Calculated properties

Formula, Space group, Method, Average volume per atom [A^3/atom]
Co3Ge4HfPd3, Pm, HSE06, 14.2
Pd5Pt3W, Imm2, PBEsol, 14.7
Al3PtW2, R-3m, MACE-MPA-0 (machine-learned potential), 14.4
HfRhZn2, Cmm2, PBEsol, 15.4